{"formula": "amorphous phase of In-Ga-Zn-O with 1:2:1 cation stoichiometry", "case": "24 non-hydroxyl O atoms (those within 4 Å of the defect) at an O vacancy holding two H (charge +2; as one H on metal and a hydroxyl; the missing O was bonded to 2 In, 1 Ga and 1 Zn; nearest metals Zn at 2.0 Å, Ga at 2.1 Å, In at 2.5 Å, In at 2.9 Å and Ga at 3.2 Å)", "xc": "r²SCAN", "remark": "not checked against measurements; a learned potential made the glass; without the cell's charged background, about 0.2 eV higher per unit of positive charge", "mean initial-state O 1s binding-energy shift (relative to the same atoms without the defect) [eV]": 0.13}